Computed values

compound, space group, theory, isotropic shear modulus [GPa], orientation-averaged Young's modulus [GPa], Poisson's ratio (polycrystalline average), C11 [GPa], C12 [GPa], C13 [GPa], experimental value
MgCu2, Fd-3m, optB86b-vdW, 38.5, 102, 0.322, 135, 76.1, 76.1, "shear modulus = 36 GPa (Voigt average from measured stiffnesses), C11 = 123 GPa, C12 = 71.7 GPa"
LaAuSb2, P4/nmm, HSEsol, 39.2, 101, 0.286, 140, 58.3, 53.1, -